Crystal, Space group, Method, Volume [Å³ per atom]
ordered Hf₀.₅Ti₀.₅SiO₄, "I4̄m2, No. 119", LDA, 10.1